Computed values

Co₆TaTi (Pmm2) was studied in DFT-PBEsol, where its bulk modulus equals 233 GPa.
Within HISS, Ba₂MnO₈P₂ (C2/m) (+1.6% (001) biaxial strain, out-of-plane dimension fixed) is found to have a largest spin moment on one atom of 4.399 μB, an energy relative to the unstrained cell of 4.459 meV/atom and a mean in-plane stress, positive in tension of 2.612 GPa.
Ge₂MoNb₂ (P4/mbm) was studied in hybrid DFT (HSE06), where its calculated band gap equals 0.00 eV.
CuGa₄Ir₃La₂ (P4̄m2) ((110) in-plane biaxial strain of +2%) was studied in hybrid DFT (HSE06), where its density of states within about 0.2 eV of the Fermi level equals 0.559 states/eV per atom, its energy relative to the unstrained cell equals 3.776 meV/atom and its mean in-plane stress, positive in tension equals 1.432 GPa.
Within PET-OMat-S (machine-learned potential), NbSi₆V₂ (C222) is found to have a shear modulus (Hill average) of 126.5 GPa, a Young's modulus (Hill average) of 304.7 GPa, a Poisson's ratio (Hill average) of 0.204, a longitudinal speed of sound in a polycrystal of 8.291 km/s, a transverse speed of sound in a polycrystal of 5.053 km/s and an elastic Debye temperature of 697.3 K.
CSr₃ (Cmme) was studied in DFT (r2SCAN), where its volume equals 37.0 Å³/atom.
Within DFT (r2SCAN), Ag₂Al₃CuMo₂ (P4mm) is found to have a density of states within about 0.2 eV of the Fermi level of 0.449 states/eV per atom, a shear modulus (Hill average) of 61.75 GPa, a Young's modulus (Hill average) of 163.1 GPa, an elastic constant C11 of 206.0 GPa, an elastic constant C12 of 156.9 GPa and an elastic constant C13 of 106.3 GPa.
Within DFT-PBEsol, hafnium(IV) silicate (I4₁/amd) (+0.75% uniaxial deformation along [110]) is found to have a hole mass (harmonic mean over directions) of 2.222 m_e, an energy relative to the unstrained cell of 0.280 meV/atom and a uniaxial stress, positive in tension of 1.234 GPa.
Pt3Rh2CuAl6 (Cmmm) was studied in PET-OMat-S (machine-learned potential), where its volume equals 14.1 Å³/atom.
Within SevenNet-l3i5 (machine-learned potential), AgCu (P4/mmm) is found to have an elastic constant C44 of 55.03 GPa, a Poisson's ratio (Hill average) of 0.366, a longitudinal speed of sound in a polycrystal of 4.159 km/s, a transverse speed of sound in a polycrystal of 1.909 km/s and an elastic Debye temperature of 259.7 K.
Within r2SCAN-L, AuAl8 (I4/mmm) (-1.5% biaxial strain in the (100) plane) is found to have a density of states within about 0.2 eV of the Fermi level of 0.327 states/eV per atom.
Ni₂RuSi₅Ti₂ (P4/mmm) was studied in PET-OMat-S (machine-learned potential), where its volume equals 13.0 Å³/atom.
Within hybrid DFT (HSE06), Pd₂ZnZr (P6₃/mmc) (in the MgZrPd₂ lattice) is found to have a bulk modulus of 117 GPa.
Within GAM, tungsten hemicarbide (Pnma) is found to have a volume of 12.2 Å³/atom.
Within DFT (r2SCAN), AuF₆LiNa (P3̄1c) (in the NaLiCuF₆ lattice) is found to have a mean distance to the nearest neighbour of 1.970 Å and a mean distance from the Au site to its 6 nearest neighbours of 2.002 Å.
Within rSCAN, Mg5S3Se2 (Cm) (remark: doubtful) is found to have a hole mass (harmonic mean over directions) of 0.931 m_e.